Computed values

LiCa<sub>2</sub>Ag<sub>3</sub> (No. 164) by LDA (remark: doubtful: the cell and its end members may not have kept one structure) -> formation energy referenced to the Pm-3m phases of LiAg and CaAg 69.08 meV/atom